Pnma GeS(100) on F-43m BP(100) / r²SCAN+rVV10 with HSE06 band edges / valence-band offset (film minus the substrate) -0.05 eV / conduction-band offset (film minus the substrate) -0.31 eV
Cu2CdSnTe4(001)/PbSe(100) heterojunction / r²SCAN+rVV10 with HSE06 band edges (remark: this method missed its lab check) / valence-band offset (film minus the substrate) 0.21 eV / conduction-band offset (film minus the substrate) 0.50 eV